DFT results

1. Be2(HSO4)2(SO4) (space group P1): GGA-PBE net magnetic moment 0.00 μB/atom
2. PdPtAg2 intermetallic (space group R-3m): r²SCAN net magnetic moment 0.00 μB/atom